Computed values

SevenNet-l3i5 (machine-learned potential) predicts that W substituting for Mo (next to 3 Mo, 1 Ti and 12 V) in TiV8Mo3 in P3m1 (1 in 9) has a substitution energy of 0.0 eV.